Task: estimate the PBEsol result for tetragonal La₂CuGaAl₆ [P4mm, #99].
Answer: intrinsic resistivity at 300 K 33.6 uOhm cm

Q: What does PBEsol give for tetragonal Zr₂Al₃ [P4/m, #83]?
A: The intrinsic resistivity at 300 K is 34.8 uOhm cm.

Q: What does PBEsol give for trigonal ZnIr₂Sn₂ [P3̄m1, #164] (on the lattice of MgIr2Sn2)?
A: The intrinsic resistivity at 300 K is 31.0 uOhm cm.

Q: What does r2SCAN give for hexagonal WNi₃ [P6₃/mmc, #194]?
A: The intrinsic resistivity at 300 K is 39.9 uOhm cm.

Q: What does PBEsol give for rhombohedral Co₃NiSi₄ [R3, #146]?
A: The intrinsic resistivity at 300 K is 26.6 uOhm cm.

Q: What does PBEsol give for monoclinic W₂TaMo₃ [P2/m, #10]?
A: The intrinsic resistivity at 300 K is 4.7 uOhm cm.

Q: What does PBEsol give for cubic Sc₃GaO [Pm3̄m, #221]?
A: The intrinsic resistivity at 300 K is 26.1 uOhm cm.

Q: What does PBEsol give for cubic NbW [Pm3̄m, #221]?
A: The intrinsic resistivity at 300 K is 4.0 uOhm cm.

Task: estimate the r2SCAN result for monoclinic Cu₃Al₅ [P2/m, #10].
Answer: intrinsic resistivity at 300 K 6.2 uOhm cm

Task: estimate the r2SCAN result for hexagonal ZrHf₂B₆ [P6/mmm, #191].
Answer: intrinsic resistivity at 300 K 5.1 uOhm cm

Q: What does r2SCAN give for rhombohedral TaNb₅C₃ [R3, #146]?
A: The intrinsic resistivity at 300 K is 21.2 uOhm cm.

Q: What does PBEsol give for TiV2RuN4 [P-3m1]?
A: The intrinsic resistivity at 300 K is 33.8 uOhm cm.

Q: What does PBEsol give for tetragonal NbZn₂Ga [P4/mmm, #123]?
A: The intrinsic resistivity at 300 K is 6.9 uOhm cm.

Q: What does r2SCAN give for orthorhombic HfTaNbAl₉ [Fmm2, #42]?
A: The intrinsic resistivity at 300 K is 23.1 uOhm cm.

Task: estimate the r2SCAN result for tetragonal YScAg₂ [P4/mmm, #123].
Answer: intrinsic resistivity at 300 K 22.1 uOhm cm

Q: What does PBEsol give for AgLaY [Cmcm]?
A: The intrinsic resistivity at 300 K is 58.3 uOhm cm.